Computed values

crystal, symmetry, method, result
(210) Co7ZnN2 surface, "Fm-3m, #225", r2SCAN meta-GGA, specific surface energy 1.9 J/m^2
Mg2AsN3, Cmc21, "r2SCAN, of the electrons alone, at long wavelengths", n_max − n_min 0.068; n 2.098
Ni4SnAs3, "Imm2, #44", r2SCAN+rVV10, cell volume per atom 15 Å3/atom
TiTaSe, P4/nmm, vdW-DF-cx, cell volume per atom 18 Å3/atom